Calculated properties

NTi₃Zr (space group Pm3̄m) | r2SCAN meta-GGA | interband ε_2 at 0.5 eV: 52 | interband ε_2 at 0.75 eV: 42 | interband ε_2 at 1 eV: 39 | interband ε_2 at 1.25 eV: 29 | interband ε_2 at 1.5 eV: 23 | interband ε_2 at 2 eV: 22